Calculated properties

- BaV4O9 (space group #13): r2SCAN+U highest magnetic moment on any atom 0.78 μ_B, μ_0M_s 0.00 T, energy of the lowest non-ferromagnetic order relative to the ferromagnetic state -3 meV per magnetic atom
- Ba2MgB3C3O9N3 (space group R3): HSE high-frequency dielectric constant ε∞ 2.95, lowest Γ-point optical vibrational wavenumber 84 1/cm, highest Γ-point phonon frequency including LO–TO splitting 1608 1/cm
- Th4C3As (space group R-3m): GGA-PBEsol magnetic moment per atom 0.0 μB per atom
- yttrium oxytungstate (space group #13): r2SCANh (remark: without LO-TO splitting) highest Γ-point phonon frequency 854 1/cm
- AuIn5Te8 (space group #111), temperature: 600, bands: hse06, carriers: holes, doping: 19: perturbation theory (r2SCAN) high-frequency dielectric constant used as input to AMSET 10.4
- KAuTe (space group #194): HSE magnetic moment per atom 0.0 μB per atom
- Sn3GeS4 (space group R3): r2SCANh, of the electrons alone, at long wavelengths birefringence magnitude 0.072, RI 2.868
- BaSrMg2Zn2P4 (space group #11): HSE computed smallest direct gap 1.55 eV
- platinum disulfide (space group #164), bands: hse06, direction: fastest, kelvin: 300, field: 100, length: 50, screening: 0.058: ensemble Monte Carlo (on r2SCAN's valleys corrected by HSE06, with an input set by hand) (remark: with an input chosen by hand, with couplings borrowed from higher states) longitudinal electron mobility (∥ E, Monte Carlo) 130 cm²/(V s)
- Zr2O (space group #164): r²SCAN crystallographic density Dx 6.82 g/cm³, energy relative to the most stable decomposition products 74 meV/atom, crystal binding energy relative to isolated atoms 6.64 eV per atom, density of states at the Fermi energy 0.28 per eV per atom
- In2SeS (space group R3m): r2SCAN+rVV10 formation energy -0.7 eV per atom
- ordered Mg0.5Cd0.5S (space group #115): r2SCAN with the gap of HSE06, with independent particles k (film, λ = 633 nm) 0.00, thin-film refractive index (n) at λ = 633 nm 2.20
- strontium metaborate (space group #14): HSE computed VBM–CBM gap 8.1 eV
- Cd3Se4 (space group #21): r2SCAN+rVV10 formation energy -0.5 eV per atom
- BaPdSc4O4(OH)8 (space group P-1): r2SCAN+rVV10 formation energy -2.3 eV per atom
- La2Gd2Cu2TiO10 (space group P21/c): r2SCAN+U computed smallest direct gap 1.89 eV